Simulation summary

tetragonal Sn₃CuO₄ in P4mm, no. 99 by MS2 => DOS within ~0.2 eV of EF 0.194 states/eV per atom
rhombohedral Nb₃HfN₄ in R3̄m, no. 166, at 2 GPa by PBEsol => DOS within ~0.2 eV of EF 0.392 states/eV per atom
monoclinic InSc₆YN₈ in C2/m, no. 12 by PET-OMat-S (machine-learned potential) => V/N 12.1 A^3/atom
trigonal SnSiO₄ in P3̄m1, no. 164 by PBE+U => computed minimum direct energy gap 1.683 eV